Ti2VMoN2 in Imm2 / DFT (PBEsol) (remark: without LO-TO splitting) / maximum zone-center phonon frequency (no LO-TO splitting): 682 1/cm
ScRhZnCd3 in R3m / DFT (PBEsol) (remark: doubtful: the cell and its end members may not have kept one structure) / enthalpy of mixing ΔH_mix from the F-43m end members ScRhZn4 and ScRhCd4: 30.83 meV/atom
Sr2ZnO2ClBr in I4mm / DFT (PBEsol) / lowest optical phonon frequency at Γ (imaginary shown as negative): 79.91 1/cm / ε_∞ (isotropic average): 4.019 / isotropically averaged refractive index n(λ → ∞): 2.005 / n_e − n_o: 0.002
LaTiSi in P4/nmm / r2SCAN meta-GGA / formation enthalpy: -0.62 eV per atom
GaAl2N3 in P31m / r2SCAN meta-GGA / formation enthalpy: -1.30 eV per atom
Cu2Zn3O5 in R3m / SevenNet-0 (machine-learned potential) / Voigt–Reuss–Hill shear modulus: 26.18 GPa / E_VRH: 73.49 GPa / elastic tensor component C11: 182.3 GPa / elastic tensor component C12: 116.4 GPa / elastic tensor component C13: 92.35 GPa / elastic tensor component C33: 177.6 GPa
ThSe2Cl2 in C2/m / optB86b-vdW (remark: doubtful) / m_h* (harmonic average over directions): 1.166 mₑ
Ba4Zn2SbAsBi2 in Cm / r2SCAN+D3(BJ)-ATM (remark: doubtful: the gap is so narrow that the bands may be inverted) / electron effective mass: 0.70 mₑ
CuSnBi in P6_3mc / HSE06 hybrid DFT (remark: doubtful: the cell's symmetry or starting geometry may have kept it from a lower structure) / mean atomic volume: 25.0 Å3/atom
YGaAl3N5 in Imm2 / HSE06 hybrid DFT / calculated band-gap energy: 3.22 eV
Au2AgInSb in P3m1 / r2SCAN meta-GGA / calculated band-gap energy: 0.00 eV
NaLuO2 in P6_3/mmc, uniaxial strain ∥ [1-100]: +2% / B1WC / calculated band-gap energy: 4.89 eV